Simulation summary

* bulk NiO crystal (space group Fm-3m), etch reaction NiO(s) + 2 HCl(g) + PMe3(g) → NiCl2(PMe3)(g) + H2O(g): ωB97M-V//r²SCAN+rVV10 (remark: only r2SCAN+rVV10 has a lab check's verdict; a structure isn't fully relaxed; another spin state is close in energy) overall ΔE per removed atom -0.23 eV
* bulk InF3 crystal (space group R-3c), etch reaction InF3(s) + NMe3(g) → InF3(NMe3)(g): r²SCAN+rVV10 overall ΔE per removed atom 1.86 eV